1. Co(PF3)2 on the Al/Co-terminated (110) surface of CoAl: optB88-vdW//rev-vdW-DF2 (remark: the same calculation in rev-vdW-DF2 missed its lab check) formation energy (against Co(s), HF(g), PH3(g) and H2(g)) -4.99 eV
2. transition structure for forming GeCl and SiH3Cl from GeCl2 and SiH3 by gas-phase abstraction, doublet path: ωB97X-D3(BJ) Ge-Cl distance (breaking bond) 2.43 Å, Ge-Cl Mayer bond order (breaking bond) 0.55, Si-Cl distance (forming bond) 2.33 Å, Si-Cl Mayer bond order (forming bond) 0.65